First-principles data

Ca2NiRhSn2 (space group Pmc2_1, no. 26)
functional: r²SCAN
electrons per atom (filled shells, Ni 3d): 9.0
band centre from the Fermi level (filled shells, Ni 3d): -1.48 eV
electrons per atom (filled shells, Rh 4d): 8.7
band centre from the Fermi level (filled shells, Rh 4d): -2.06 eV
electrons per atom (filled shells, Sn 5s): 1.6
band centre from the Fermi level (filled shells, Sn 5s): -7.61 eV

CrNiRh2 (space group Pmmm, no. 47)
functional: r²SCAN
electrons per atom (filled shells, Cr 3d): 4.9
band centre from the Fermi level (filled shells, Cr 3d): -2.22 eV
electrons per atom (filled shells, Ni 3d): 8.8
band centre from the Fermi level (filled shells, Ni 3d): -1.92 eV
electrons per atom (filled shells, Rh 4d): 8.3
band centre from the Fermi level (filled shells, Rh 4d): -2.92 eV

Ag3ZnGa12 (space group P4/mmm)
functional: r²SCAN
electrons per atom (filled shells, Ag 4d): 9.7
band centre from the Fermi level (filled shells, Ag 4d): -5.30 eV
electrons per atom (filled shells, Zn 3d): 10
band centre from the Fermi level (filled shells, Zn 3d): -7.71 eV
electrons per atom (filled shells, Ga 4s): 1.3
band centre from the Fermi level (filled shells, Ga 4s): -5.48 eV

Li2AcInO4 (space group I-42m, no. 121)
functional: r²SCAN
electrons per atom (filled shells, In 5s): 0.6
band centre from the valence band top (filled shells, In 5s): -4.08 eV
electrons per atom (filled shells, In 5p): 0.8
band centre from the valence band top (filled shells, In 5p): -2.17 eV
electrons per atom (filled shells, Ac 6d): 1.2
band centre from the valence band top (filled shells, Ac 6d): -1.98 eV

Y8GeAs3Te4 (space group R-3m, no. 166)
functional: r²SCAN+rVV10
electrons per atom (filled shells, Y 4d): 2.0
electrons per atom (filled shells, Ge 4s): 1.3
band centre from the Fermi level (filled shells, Ge 4s): -8.54 eV
electrons per atom (filled shells, Ge 4p): 3.3
band centre from the Fermi level (filled shells, Ge 4p): -2.05 eV
electrons per atom (filled shells, As 4s): 1.5

C6H6BFO2 (space group P21/c)
functional: r²SCAN+rVV10
electrons per atom (filled shells, C 2p): 2.8
band centre from the valence band top (filled shells, C 2p): -4.14 eV
electrons per atom (filled shells, H 1s): 0.6
band centre from the valence band top (filled shells, H 1s): -5.79 eV
electrons per atom (filled shells, B 2p): 1.3
band centre from the valence band top (filled shells, B 2p): -5.01 eV

La2Pt4Al3Si (space group P-4m2)
functional: r²SCAN
electrons per atom (filled shells, La 5d): 2.1
band centre from the Fermi level (filled shells, La 5d): -2.72 eV
electrons per atom (filled shells, La 4f): 0.2
band centre from the Fermi level (filled shells, La 4f): -2.14 eV
electrons per atom (filled shells, Pt 5d): 9.0
band centre from the Fermi level (filled shells, Pt 5d): -3.90 eV

Ca2Ni15Cu2 (space group R-3m, no. 166)
functional: r²SCAN
electrons per atom (filled shells, Ni 3d): 8.9
band centre from the Fermi level (filled shells, Ni 3d): -2.08 eV
electrons per atom (filled shells, Cu 3d): 9.8
band centre from the Fermi level (filled shells, Cu 3d): -2.92 eV

CaLaON (space group P4/mmm, no. 123)
functional: r²SCAN
electrons per atom (filled shells, N 2p): 4.2
band centre from the valence band top (filled shells, N 2p): -1.66 eV

Zr3Sn (space group Cmcm)
functional: r²SCAN
electrons per atom (filled shells, Zr 4d): 3.1
band centre from the Fermi level (filled shells, Zr 4d): -1.32 eV
electrons per atom (filled shells, Sn 5s): 1.3
band centre from the Fermi level (filled shells, Sn 5s): -7.95 eV
electrons per atom (filled shells, Sn 5p): 3.0
band centre from the Fermi level (filled shells, Sn 5p): -2.80 eV

K2CrCl5·H2O (space group Pnma, no. 62)
functional: r²SCAN+U
electrons per atom (filled shells, H 1s): 0.4
band centre from the valence band top (filled shells, H 1s): -7.52 eV
electrons per atom (filled shells, Cl 3p): 5.6
band centre from the valence band top (filled shells, Cl 3p): -1.34 eV

Sc6CuP2 (space group P-62m, no. 189)
functional: r²SCAN
electrons per atom (filled shells, Sc 3d): 1.9
band centre from the Fermi level (filled shells, Sc 3d): -1.74 eV
electrons per atom (filled shells, Cu 3d): 9.6
band centre from the Fermi level (filled shells, Cu 3d): -3.62 eV
electrons per atom (filled shells, P 3p): 4.1
band centre from the Fermi level (filled shells, P 3p): -3.76 eV

Mg8AgIn2 (space group P4/mmm, no. 123)
functional: r²SCAN
electrons per atom (filled shells, Ag 4d): 9.9
band centre from the Fermi level (filled shells, Ag 4d): -5.63 eV
electrons per atom (filled shells, In 5s): 1.7
band centre from the Fermi level (filled shells, In 5s): -5.60 eV
electrons per atom (filled shells, In 5p): 3.6
band centre from the Fermi level (filled shells, In 5p): -2.52 eV

Ca5Au2Ga (space group I4/mcm)
functional: r²SCAN
electrons per atom (filled shells, Au 5d): 9.8
band centre from the Fermi level (filled shells, Au 5d): -4.98 eV
electrons per atom (filled shells, Ga 4s): 1.7
band centre from the Fermi level (filled shells, Ga 4s): -5.77 eV
electrons per atom (filled shells, Ga 4p): 3.6
band centre from the Fermi level (filled shells, Ga 4p): -1.16 eV

LaBiOTe2 (space group P4/nmm, no. 129)
functional: r²SCAN+rVV10
electrons per atom (filled shells, Bi 6p): 2.5
band centre from the valence band top (filled shells, Bi 6p): -3.41 eV
electrons per atom (filled shells, O 2p): 4.7
band centre from the valence band top (filled shells, O 2p): -3.01 eV
electrons per atom (filled shells, Te 5s): 1.8
band centre from the valence band top (filled shells, Te 5s): -10.32 eV

Sr3Sn2VO9 (space group C2/m, no. 12)
functional: r²SCAN+U
electrons per atom (filled shells, Sn 5s): 0.6
band centre from the valence band top (filled shells, Sn 5s): -7.93 eV
electrons per atom (filled shells, Sn 5p): 0.9
band centre from the valence band top (filled shells, Sn 5p): -5.19 eV
electrons per atom (filled shells, V 3d): 2.9
band centre from the valence band top (filled shells, V 3d): -3.57 eV

TiRuOsSi (space group F-43m, no. 216)
functional: r²SCAN
electrons per atom (filled shells, Ti 3d): 2.8
band centre from the valence band top (filled shells, Ti 3d): -3.36 eV
electrons per atom (filled shells, Ru 4d): 7.5
band centre from the valence band top (filled shells, Ru 4d): -3.37 eV
electrons per atom (filled shells, Os 5d): 7.2
band centre from the valence band top (filled shells, Os 5d): -3.51 eV

C14H6Dy2K2O18 (space group P-1)
functional: r²SCAN+rVV10
electrons per atom (filled shells, K 3p): 6.0
band centre from the valence band top (filled shells, K 3p): -11.21 eV
electrons per atom (filled shells, Dy 5d): 1.2
band centre from the valence band top (filled shells, Dy 5d): -4.18 eV
electrons per atom (filled shells, H 1s): 0.5
band centre from the valence band top (filled shells, H 1s): -6.25 eV

CoNb3Se8 (space group Pmm2, no. 25)
functional: r²SCAN+rVV10
electrons per atom (filled shells, Co 3d): 7.7
band centre from the Fermi level (filled shells, Co 3d): -2.16 eV
electrons per atom (filled shells, Nb 4d): 4.1
band centre from the Fermi level (filled shells, Nb 4d): -2.91 eV
electrons per atom (filled shells, Se 4p): 4.3
band centre from the Fermi level (filled shells, Se 4p): -3.29 eV

Mn2Ni9Ge (space group P4/mmm)
functional: r²SCAN
electrons per atom (filled shells, Ge 4p): 3.2
band centre from the Fermi level (filled shells, Ge 4p): -4.97 eV

Zn2MnSbO6 (space group P1, no. 1)
functional: r²SCAN+U
electrons per atom (filled shells, Zn 3d): 9.9
band centre from the valence band top (filled shells, Zn 3d): -4.69 eV
electrons per atom (filled shells, Mn 3d): 4.9
band centre from the valence band top (filled shells, Mn 3d): -3.47 eV
electrons per atom (filled shells, Sb 5s): 0.7
band centre from the valence band top (filled shells, Sb 5s): -8.66 eV

Bi2ScGaO6 (space group P2_1/c, no. 14)
functional: r²SCAN
electrons per atom (filled shells, Bi 6s): 1.8
band centre from the valence band top (filled shells, Bi 6s): -8.36 eV
electrons per atom (filled shells, Bi 6p): 1.3
band centre from the valence band top (filled shells, Bi 6p): -3.90 eV
electrons per atom (filled shells, Sc 3d): 1.2
band centre from the valence band top (filled shells, Sc 3d): -3.30 eV

C10H23N2O2PS2 (space group P-1, no. 2)
functional: r²SCAN+rVV10
electrons per atom (filled shells, O 2p): 4.6
band centre from the valence band top (filled shells, O 2p): -4.89 eV
electrons per atom (filled shells, N 2p): 3.8
band centre from the valence band top (filled shells, N 2p): -5.79 eV
electrons per atom (filled shells, S 3p): 4.5
band centre from the valence band top (filled shells, S 3p): -1.30 eV

Sr2PtSn6 (space group Amm2, no. 38)
functional: r²SCAN
electrons per atom (filled shells, Pt 5d): 9.2
band centre from the Fermi level (filled shells, Pt 5d): -3.49 eV
electrons per atom (filled shells, Sn 5s): 1.5
band centre from the Fermi level (filled shells, Sn 5s): -7.20 eV
electrons per atom (filled shells, Sn 5p): 2.8
band centre from the Fermi level (filled shells, Sn 5p): -2.53 eV

K6InS4 (space group P6_3mc, no. 186)
functional: r²SCAN+rVV10
electrons per atom (filled shells, K 3p): 5.9
band centre from the Fermi level (filled shells, K 3p): -16.41 eV
electrons per atom (filled shells, In 5s): 1.0
band centre from the Fermi level (filled shells, In 5s): -8.47 eV
electrons per atom (filled shells, In 5p): 1.7
electrons per atom (filled shells, S 3p): 5.1

EuMo2Ge2N (space group P4/mmm)
functional: r²SCAN
electrons per atom (filled shells, Eu 5d): 1.7
band centre from the Fermi level (filled shells, Eu 5d): -3.80 eV
electrons per atom (filled shells, Eu 4f): 6.8
band centre from the Fermi level (filled shells, Eu 4f): -0.52 eV
electrons per atom (filled shells, Mo 4d): 5.0
band centre from the Fermi level (filled shells, Mo 4d): -2.99 eV

ZrRhAu (space group P6_3/mmc, no. 194)
functional: r²SCAN
electrons per atom (filled shells, Zr 4d): 2.9
band centre from the Fermi level (filled shells, Zr 4d): -2.84 eV
electrons per atom (filled shells, Rh 4d): 8.4
band centre from the Fermi level (filled shells, Rh 4d): -2.55 eV
electrons per atom (filled shells, Au 5d): 9.6
band centre from the Fermi level (filled shells, Au 5d): -5.16 eV

La3WN5 (space group I4/mcm, no. 140)
functional: r²SCAN
electrons per atom (filled shells, La 5d): 1.4
band centre from the valence band top (filled shells, La 5d): -2.87 eV
electrons per atom (filled shells, La 4f): 0.2
band centre from the valence band top (filled shells, La 4f): -1.76 eV
electrons per atom (filled shells, W 5d): 3.5
band centre from the valence band top (filled shells, W 5d): -4.52 eV

LaCrTiO6 (space group P-31c)
functional: r²SCAN+U
electrons per atom (filled shells, Ti 3d): 1.9
band centre from the valence band top (filled shells, Ti 3d): -3.60 eV
electrons per atom (filled shells, O 2p): 4.8
band centre from the valence band top (filled shells, O 2p): -2.73 eV

Mo5Ge3C (space group P6_3/mcm, no. 193)
functional: r²SCAN
electrons per atom (filled shells, C 2p): 3.1
band centre from the Fermi level (filled shells, C 2p): -5.41 eV

RbNa2GeF8 (space group P2/m, no. 10)
functional: r²SCAN
electrons per atom (filled shells, F 2p): 5.6
band centre from the valence band top (filled shells, F 2p): -1.30 eV

VRh2Ir (space group Cmcm, no. 63)
functional: r²SCAN
electrons per atom (filled shells, V 3d): 3.8
band centre from the Fermi level (filled shells, V 3d): -2.33 eV
electrons per atom (filled shells, Rh 4d): 8.2
band centre from the Fermi level (filled shells, Rh 4d): -3.35 eV
electrons per atom (filled shells, Ir 5d): 7.8
band centre from the Fermi level (filled shells, Ir 5d): -3.62 eV